KHgCl (space group P4/nmm) by r²SCAN+rVV10 => density 5.26 g/cm³, cohesive energy 2.41 eV/atom, states at Fermi level 0.095 per eV per atom
MgPtAs (space group F-43m, No. 216) by PBEsol => density 8.85 g/cm³, states at Fermi level 0.44 per eV per atom
AcBO3 (space group R3m) by r²SCAN+rVV10 => density 7.32 g/cm³, energy above competing phases 62 meV/atom, cohesive energy 7.09 eV/atom
LiN2 (space group P63/mmc, No. 194) by r²SCAN => density 2.00 g/cm³, states at Fermi level 0.371 per eV per atom
PbZrO3 (lead zirconate) (space group R-3c, No. 167) by r²SCAN => density 8.13 g/cm³, cohesive energy 6.10 eV/atom [experimental value: PbZrO3 (Pbam): density 8.3 g/cm³]
rock-salt tin monosulfide (space group Fm-3m, No. 225) by r²SCAN+rVV10 => density 5.19 g/cm³, energy above competing phases 90 meV/atom, cohesive energy 3.70 eV/atom, states at Fermi level 0.01 per eV per atom [experimental value: SnS (Pnma): density 5.08 g/cm³ (288 to 298 K), cohesive energy 682 kJ/mol, or 3.53 eV per atom (heats of formation)]
Y2NbRu3 (space group Cmmm, No. 65) by PBEsol => density 8.94 g/cm³, states at Fermi level 0.33 per eV per atom
Ce2RuN3H (space group Immm) by r²SCAN => density 8.25 g/cm³, energy above competing phases 6 meV/atom, cohesive energy 5.56 eV/atom, states at Fermi level 0.68 per eV per atom
CaPdF4 (space group I41/a) by r²SCAN => density 4.73 g/cm³, energy above competing phases 120 meV/atom, cohesive energy 4.32 eV/atom [experimental value: CaPdF4 (KBrF4 type, I4/mcm): density 4.58 g/cm³ (X-ray)]
NbNi5Ga4 (space group R-3m, No. 166) by r²SCAN => density 8.83 g/cm³, energy above competing phases 29 meV/atom, cohesive energy 4.48 eV/atom, states at Fermi level 0.49 per eV per atom
Zn2P2Se6 (zinc phosphorus triselenide) (space group P-31c, No. 163) by r²SCAN+rVV10 => density 4.86 g/cm³, energy above competing phases -13 meV/atom, cohesive energy 3.05 eV/atom
CsSb4O6Cl (space group P6/mmm, No. 191) by r²SCAN+rVV10 => density 4.59 g/cm³, energy above competing phases 76 meV/atom, cohesive energy 4.05 eV/atom
CaY2Co2 (space group R-3m, No. 166) by r²SCAN => density 4.14 g/cm³, energy above competing phases -2 meV/atom, cohesive energy 4.05 eV/atom, states at Fermi level 0.52 per eV per atom
BaSrTiSnO6 (space group Pmm2, No. 25) by r²SCAN+rVV10 => density 6.22 g/cm³, energy above competing phases 20 meV/atom, cohesive energy 5.99 eV/atom
Nb4W (space group Fmmm, No. 69) by r²SCAN => density 10.54 g/cm³, energy above competing phases 6 meV/atom, cohesive energy 6.75 eV/atom, states at Fermi level 1.12 per eV per atom
Li4BN2(N3) (space group R-3m, No. 166) by r²SCAN => density 1.55 g/cm³, cohesive energy 4.19 eV/atom
HfI2 (space group P21/m, No. 11) by r²SCAN+rVV10 => density 7.48 g/cm³, energy above competing phases 47 meV/atom, cohesive energy 4.04 eV/atom
tetragonal yttrium dicarbide (space group I4/mmm, No. 139) by r²SCAN => density 4.49 g/cm³, energy above competing phases 53 meV/atom, cohesive energy 6.81 eV/atom, states at Fermi level 0.25 per eV per atom [experimental value: density 4.58 g/cm³ (X-ray density), cohesive energy 6.81 eV per atom (tetragonal, atomization energy from thermochemical data at 298 K)]
K4AgSnBi2 (space group Pma2, No. 28) by r²SCAN+rVV10 => density 4.54 g/cm³, energy above competing phases 58 meV/atom, cohesive energy 2.30 eV/atom, states at Fermi level 0.13 per eV per atom
Li4PtAg (space group P-3m1, No. 164) by r²SCAN => density 6.32 g/cm³, energy above competing phases 5 meV/atom, cohesive energy 2.82 eV/atom, states at Fermi level 0.26 per eV per atom
TbLuW2C3 (space group Cm, No. 8) by r²SCAN => density 12.12 g/cm³, energy above competing phases 5 meV/atom, states at Fermi level 0.21 per eV per atom
KBa2BiO (space group P4/mmm) by r²SCAN+rVV10 => density 5.79 g/cm³, energy above competing phases -7 meV/atom, cohesive energy 3.86 eV/atom
Ti2NbRe (space group F-43m, No. 216) by r²SCAN => density 9.47 g/cm³, cohesive energy 6.07 eV/atom, states at Fermi level 0.569 per eV per atom
Na2S2 (space group Cmce) by r²SCAN => density 2.03 g/cm³, cohesive energy 2.97 eV/atom [experimental value: Na2S2 (α, Na2O2 type, P-62m): density 2.01 g/cm³]